First-principles data

Crystal, Case, Method, Remark, log₁₀ of the forward rate constant kf (s⁻¹) at 200 °C, log₁₀ of the forward rate constant kf (s⁻¹) at 300 °C, log₁₀ of the forward rate constant kf (s⁻¹) at 400 °C, "log₁₀(k_−1/s⁻¹), reverse step, per site with θ = 1 for each reacting adsorbate, T = 300 °C", "log10 γ at 300 °C, γ = reaction probability per gas-surface collision"
reaction Ru(cymene)(chd)* → Ru(cymene)* + chd* on Ru(10-15), "chd: 1,3-cyclohexadiene, cymene: p-cymene", harmonic transition-state theory on rev-vdW-DF2, this method missed its lab check on barriers, 8.1, 9.1, 9.8, 2.4, 0.0
"O-transfer step from adsorbed MoOF4 to the Mo(110) surface, MoOF4* → MoF4* + O*", -, harmonic transition-state theory on r²SCAN+rVV10//rev-vdW-DF2, "the same calculation in rev-vdW-DF2 missed its lab check on barriers; the barrier may be too low, as DFT didn't follow the whole path; it probably has a faster way to split", 11.4, 11.6, 11.8, 2.7, 0.0